Simulation summary

We ran r2SCAN+rVV10 on tricarbonyl(trimethylenemethane)ruthenium adsorbed on a full inhibitor layer of acetylacetone (enol) (bound by Hacac → C5H7O2* + ½ H2; 2.5 per nm²) on bare Ru(0001) (1.57 nm² cell) (remark: not checked against measurements) and found that its molecular adsorption energy (negative if bound) is -0.61 eV.
We ran rev-vdW-DF2//r2SCAN+rVV10 on bis(cyclopentadienyl)dihydridomolybdenum adsorbed on non-crystalline Al2O3 with 7.2 surface OH groups per square nanometer (1.11 nm² cell) (remark: not checked against measurements; one patch of a glass that a learned potential made; the slab has a lower form) and found that its molecular adsorption energy (negative if bound) is -1.00 eV.
When HfCl4 adsorbed on a full inhibitor layer of dichlorodimethylsilane (bound by SiMe2Cl2 + H* → SiC2H6Cl* + HCl; 2.6 per nm²) on NH2/NH-terminated amorphous Si3N4 (4.3 NH2/nm², 4.3 NH/nm²) (1.16 nm² cell) is calculated with r2SCAN+rVV10 (remark: not checked against measurements; one patch of a glass that a learned potential made; the slab has a lower form), the molecular adsorption energy (negative if bound) is -0.69 eV.
When Mo(CO)6 adsorbed on w-CoO(0001) with a bridging OH density of 5.7 × 10¹⁴ cm⁻² (Co native oxide model) (1.40 nm² cell) is calculated with r2SCAN+rVV10 (remark: not checked against measurements), the molecular adsorption energy (negative if bound) is -0.63 eV.
When HfCl4 adsorbed on a full inhibitor layer of trimethoxy(propyl)silane (bound by Si(nPr)(OMe)3 → SiC5H13O2* + CH3O*; 1.7 per nm²) on clean TiN(100) (1.78 nm² cell) is calculated with r2SCAN+rVV10 (remark: not checked against measurements; its electronic state is in doubt), the molecular adsorption energy (negative if bound) is -0.55 eV.
We ran r2SCAN+rVV10 on butanethiol adsorbed on AlN(0001) with three NH2 and one NH3 per four surface Al atoms (1.00 nm² cell) (remark: not checked against measurements; the polar slab has an unscreened field) and found that its molecular adsorption energy (negative if bound) is -0.55 eV.
When MoOF4 adsorbed on a full inhibitor layer of bis(dimethylamino)dimethylsilane (bound by SiMe2(NMe2)2 → SiC4H12N* + C2H6N*; 1.3 per nm²), less one molecule per cell, on bare W(110) slab (1.48 nm² cell) is calculated with r2SCAN+rVV10 (remark: not checked against measurements), the molecular adsorption energy (negative if bound) is -4.59 eV.
When tricarbonyl(trimethylenemethane)ruthenium adsorbed on a full inhibitor layer of aniline (bound by aniline + OH* → C6H6N* + H2O; 4.2 per nm²), less one molecule per cell, on non-crystalline HfO2 with 6.7 surface OH groups per square nanometer (1.19 nm² cell) is calculated with r2SCAN+rVV10 (remark: not checked against measurements; one patch of a glass that a learned potential made), the molecular adsorption energy (negative if bound) is -0.57 eV.